{"compound": "AgPt2HfLi2", "space_group": "No. 123", "method": "DFT-PBEsol", "magnetization M [μ_B/atom]": 0.00}
{"compound": "Nb4OsGe3", "space_group": "I4/mcm", "method": "DFT (r2SCAN)", "magnetization M [μ_B/atom]": 0.00}
{"compound": "Sn2Pb2Sr", "space_group": "No. 63", "method": "DFT (r2SCAN)", "magnetization M [μ_B/atom]": 0.00}
{"compound": "Ni7O8", "space_group": "Fm-3m", "method": "DFT (r2SCAN)", "magnetization M [μ_B/atom]": 0.00}
{"compound": "Li2Pt3", "space_group": "R-3m", "method": "DFT (r2SCAN)", "magnetization M [μ_B/atom]": 0.00}
{"compound": "Zn2AuLi", "space_group": "No. 225", "method": "DFT (r2SCAN)", "magnetization M [μ_B/atom]": 0.00}
{"compound": "LiBeSi", "space_group": "P63/mmc", "method": "DFT-PBEsol", "magnetization M [μ_B/atom]": 0.00}
{"compound": "Be2MgCl6", "space_group": "No. 60", "method": "hybrid DFT (HSE06)", "magnetization M [μ_B/atom]": 0.00}
{"compound": "Al7Sb9", "space_group": "No. 160", "method": "r2SCAN+rVV10", "magnetization M [μ_B/atom]": 0.00}
{"compound": "Re2Mo2N", "space_group": "No. 166", "method": "vdW-DF-cx", "magnetization M [μ_B/atom]": 0.00}
{"compound": "AlMnSi", "space_group": "No. 123", "method": "r2SCAN+rVV10", "magnetization M [μ_B/atom]": 0.00}
{"compound": "Sn3Ca2Si3O11", "space_group": "No. 174", "method": "r2SCAN+rVV10", "magnetization M [μ_B/atom]": 0.00}